{"formula": "In2Ga2PAs2Sb", "sg": "Pm", "xc": "GGA-PBE", "E_mix (ref. Ga4PAs2Sb and In4PAs2Sb, both Pm) [meV per atom]": 17.88}